Computed values

## Ba2MgO3 (space group C2/c), (010) surface
r2SCAN meta-GGA results
valence band maximum below the vacuum level: 2.93 eV

## ScMoO2 (space group C2/c)
r2SCAN+U+rVV10 results
site magnetic moment (max.): 2.10 μ_B
net magnetization: 0.00 T
E(lowest non-FM order) − E(FM): -576 meV per magnetic atom

## cubic CdO2 (space group Pa-3)
the study of doping limits (r2SCAN, against HSE06's band edges) results
E_CBM − E_pin for n-type doping: 1.25 eV
p-type pinning energy relative to the VBM: -0.80 eV

## Sr8Ca15MgSb16 (space group Cm)
HSEsol results
total magnetic moment per atom: 0.00 μB per atom

## YCu9Sn2 (space group P4/mbm), (001) facet
r2SCAN meta-GGA results
remark: on the Cu side of (001), next to Cu
CO2 dissociation barrier relative to the adsorbed molecule at the r2SCAN level: 0.84 eV
ΔE‡_diss from CO2(g) (r²SCAN): 0.518 eV
E_ads(dissociated CO2, adjacent fragments, r2SCAN): 0.20 eV
TS energy for CO2 bond scission calculated with the r2SCAN meta-GGA: 0.52 eV

## Zr3Ag4 (space group I4/mmm)
r2SCAN meta-GGA results
E_f: -0.10 eV/atom

## hcp Ag, (0001) facet
the study of adsorption in the RPA (on RPBE's orbitals and structures) results
E_top − E_other for CO (RPA, most favorable other site): -0.23 eV

## Ti3PtC2 (space group P63/mmc)
r2SCAN meta-GGA results
volume per atom: 12.1 A^3/atom

## InGa3As4 (space group P-43m), (110) surface
HSE06, as a correction to r2SCAN+rVV10 results
HSE06 ionization potential of the most stable surface: 5.24 eV
EA (HSE06): 4.08 eV

## NaMg2Si3O8(OH) (space group P-1)
TASK results
calculated difference between the minimum direct gap and the fundamental gap with the TASK functional: 0.01 eV

## Hg3CdS4 (space group I-42m), (001) facet
r2SCAN+rVV10 results
electron affinity χ from a semilocal functional: 5.47 eV
semi-local DFT ionization potential (IP): 5.67 eV

## InTaO3 (space group R-3)
the RPA on parting layers (on PBEsol's orbitals, with r2SCAN+rVV10's spacing and relaxation) results
ACFDT-RPA exfoliation energy E_exf: 12.4 meV/Å²

## ZrTi4N (space group C2/c), (100) facet
r2SCAN meta-GGA results
E_surf: 2.03 J/m²

## InSiS3 (space group P-31m), neutral S vacancy, S-rich
r2SCAN+rVV10 results
formation energy E_f: 2.84 eV

## Ba2V2O7 (space group P-1)
r2SCAN meta-GGA results
modulus of rigidity (G): 21 GPa
Young's modulus of elasticity: 56 GPa

## Cu2InBSe4 (space group I-4)
HSE06 hybrid DFT results
total magnetic moment per atom: 0.00 μB per atom

## Ni6SnSi (space group P4/mmm)
r2SCAN meta-GGA results
volume per atom: 11.5 A^3/atom

## Be2Si2AsP3 (space group C2)
r2SCAN meta-GGA results
theoretical density: 2.92 g/cm^3
E_hull (compound itself excluded from the hull): 4 meV atom⁻¹
E_coh per atom: 4.16 eV/atom

## Fe2SiO4 (space group Pnma)
HSE06 hybrid DFT results
site magnetic moment (max.): 3.49 μ_B
net magnetization: 0.00 T
E(lowest non-FM order) − E(FM): -16 meV per magnetic atom
experiment: ordered moment 3.83 μB (fayalite, for Fe, 35 K, M2 site, neutron diffraction)

## Al2BiP (space group I-42d), Si on the P site (Si_P)
the study of a defect (r2SCAN+rVV10, against HSE06's band edges) results
defect formation energy (DFE) with E_F at the center of the band gap, under defect-favoring growth conditions: 0.56 eV

## CdAl4O7 (space group C2/c)
r2SCAN meta-GGA results
theoretical density: 3.78 g/cm^3
E_hull (compound itself excluded from the hull): 20 meV atom⁻¹
E_coh per atom: 5.89 eV/atom

## fersmite (CaNb2O6), (010) facet
band alignment (HSE06, as a correction to r2SCAN+rVV10) results
remark: about 0.6 eV less on a face of like energy
HSE06 driving force for water oxidation at pH 7: 3.41 eV

## Sr3Pd2Cu (space group Pnma), (001) facet
r2SCAN meta-GGA results
work function: 2.77 eV

## YPdAu2 (space group Pmmn)
r2SCAN meta-GGA results
volume per atom: 18.8 A^3/atom

## SrZnGe2 (space group Cmcm), (131) surface
r2SCAN meta-GGA results
work function: 3.62 eV

## GaSn2Sb (space group I-42d)
r2SCAN+rVV10 results
total magnetic moment per atom: 0.00 μB per atom

## CuHg2BS4 (space group I-4)
the study of doping limits (r2SCAN+rVV10, against HSE06's band edges) results
E_CBM − E_pin for n-type doping: 0.43 eV
p-type pinning energy relative to the VBM: 0.06 eV

## Ag3Au3In (space group P6_3/m), (11-20) facet
r2SCAN meta-GGA results
work function: 4.55 eV

## Ti4Nb3Mo2 (space group P-1), (01-3) facet
r2SCAN meta-GGA results
work function: 4.52 eV

## WZ InP, Zn on the In site (Zn_In)
the study of a defect (r2SCAN, against HSE06's band edges) results
defect formation energy (DFE) with E_F at the center of the band gap, under defect-favoring growth conditions: 0.31 eV

## Hf3Se2 (space group I4/mmm)
vdW-DF-cx results
theoretical density: 11.25 g/cm^3
E_hull (compound itself excluded from the hull): 45 meV atom⁻¹
DOS(E_F): 0.34 per eV per atom

## Hf(CN2)2 (space group Pbcn)
r2SCAN+rVV10 results
volume per atom: 15.1 A^3/atom